Simulation summary

- K4ZnP2 [R-3m, No. 166]: DFT (PBEsol) lowest optical phonon frequency at Γ (imaginary shown as negative) 52.43 cm^-1
- cubic barium tin oxide [Pm-3m, No. 221], [110] axis strained uniaxially by -0.75%: DFT (PBEsol) lowest optical phonon frequency at Γ (imaginary shown as negative) 124.7 cm^-1